| Formula | Symmetry | Case | Method | Remark | Result |
|---|---|---|---|---|---|
| Mg5HgS4Te2 | P3m1 | - | r2SCAN | - | m_e* 0.24 mₑ |
| NaCP | Cm | at 0.5 gigapascals | HISS | - | computed electronic band gap 3.27 eV |
| Ru2B3 | P63/mmc | (11-20) biaxial strain, ε = -1% | r2SCAN | - | computed electronic band gap 0.00 eV |
| La3Ni2Sn7 | Cmmm | -0.8% uniaxial strain along [010] | SevenNet-0 (machine-learned potential) | - | E_strained − E_unstrained 0.283 meV atom⁻¹; tension-positive uniaxial stress -0.441 GPa |
| C8H6BrN3O2 | P-1 | - | DD-r2SCANH | - | computed electronic band gap 5.35 eV |
| CeCo2Al3 | P6/mmm | - | r2SCAN | doubtful | stiffness matrix element C13 61.05 GPa; stiffness matrix element C33 216.8 GPa; stiffness matrix element C44 84.38 GPa; maximum site-projected spin moment 1.130 Bohr magnetons; ν_VRH 0.238; longitudinal acoustic velocity (polycrystalline average) 5.754 km/s |
| VFeCoNi | Pmmm | - | r2SCAN | doubtful | mean atomic volume 11.3 A^3/atom |
| CaMn2As2 | P4/nmm | - | PBEsol | not the ground state; doubtful | density of states N(E) averaged over approximately E_F ± 0.2 eV 0.764 states/eV per atom |
| Ba2InO4 | I4/mmm | - | SCAN+rVV10 | - | density of states N(E) averaged over approximately E_F ± 0.2 eV 0.971 states/eV per atom |
| La2FeTe | R-3m | on the lattice of La2GaTe | PBEsol+SOC | - | magnetic moment 0.32 μB/atom |
| Rb2Hg3Pb2S8 | P-1 | - | PBEsol | doubtful | relative permittivity ε_r (electronic contribution, averaged over directions) 7.831; mean long-wavelength refractive index 2.798 |
| W2MnPtNi2 | P4mm | (100) biaxial strain, ε = -0.8% | PBEsol | - | unit-cell parameter c 11.14 Å; density ρ 15.62 g/cc; mean nearest-neighbour (NN) spacing 2.598 Å; shortest Ni nearest-neighbour distance 2.582 Å; longest Ni bond length in the first coordination shell 2.666 Å; ε_⊥ (normal to the (100) plane) 0.572 % |